When aqueous [Ru(C3H3O4)(H2O)4]⁺ (octahedral, singlet, ligand bound by 2 carboxyl O, protonated at carboxyl O; ligand, in any protonation state: malonate) is calculated with B3LYP-D4/C-PCM with no outer waters, the bond distance from ruthenium to the nearest carboxyl oxygen of the ligand is 2.071 Å, the longest Ru–O(carboxyl) bond length is 2.080 Å, the shortest ruthenium–water bond length is 2.138 Å and the Ru–H2O bond length (max) is 2.163 Å.